| Compound | Space group | System | Theory | Remark | Result | experiment |
|---|---|---|---|---|---|---|
| SnGeSi2O8 | P3 | - | rSCAN | doubtful: it includes the strain energy of another functional's geometry | mixing energy relative to GeSiO4 and SnSiO4 in the P321 structure -7.133 meV atom⁻¹ | - |
| ordered AlAs0.8Sb0.2 | I-4m2 | - | MACE-MPA-0 (machine-learned potential) | - | average volume per atom 24.5 Å^3/atom | - |
| tetragonal tin(II) fluoride | - | - | HSE | - | calculated E_g^dir 4.870 eV | - |
| MoSSe | Cm | nanosheet, 2-layer slab | HSE06@PBE | doubtful | IP 4.93 eV | - |
| Tl3AsSe2S(010) surface | Cm | 9.6 Å thick | r²SCAN | - | calculated E_g^dir 1.694 eV | - |
| TiSn3S4Te3Se | Cm | - | GGA-PBEsol | - | average distance between Te and its 4 nearest neighbours 2.997 Å; average distance between Se and its 4 nearest neighbours 2.893 Å | - |
| nickel monosulfide (NiS) | P-3m1 | neutral sulfur antisite on the nickel site, cell size N_atoms = 36 | r²SCAN | - | density of electronic states g(E) within roughly 0.4 eV on either side of the Fermi level 0.706 states/eV per atom | - |
| TaNbTe8 | P422 | - | GGA-PBE | doubtful: the cell and its end members may not have kept one structure | mixing energy relative to NbTe4 and TaTe4 in the P4/mcc structure -1.303 meV atom⁻¹ | - |
| Ru2GeSi | P21 | (001) surface, 9.7 Å film | PET-OMat-S (machine-learned potential) | - | surface energy σ 2.02 J/m^2 | - |
| D019 Ti3In | P63/mmc | (0001) surface, 7.1 Å film | revPBE | - | density of electronic states g(E) within roughly 0.2 eV on either side of the Fermi level 2.135 states/eV per atom | - |
| Rb3Cr2Cl9 | P63/mmc | substitutional tungsten on the chromium site, 1/4 substitution | r2SCAN+rVV10 | - | maximum site-projected spin moment 2.636 μ_B | - |
| ordered W0.5Mo0.5B2 | R3m | substitutional nitrogen on the boron site (site 2 of 4), 1/16 substitution | LDA | - | substitutional energy 1.71 eV | - |
| MgCdZn2Sn2O8 | Pm | - | GGA-PBE | - | average volume per atom 12.7 Å^3/atom | - |
| CdMnTe2 | Pmn21 | - | GGA-PBE | not the ground state | K_0 39 GPa | Cd0.5Mn0.5Te (alloy, zincblende, F-43m): bulk modulus 40 GPa (ultrasonic) |
| ordered Sn0.5Si0.5O2 | I-4 | - | HSEsol | - | calculated band gap 5.03 eV | - |
| wurtzite aluminium phosphide | P63mc | - | HSE06@PBE | - | calculated E_g^dir 3.286 eV | AlP (zincblende, F-43m): smallest direct gap 3.63 eV (4 K, optical) |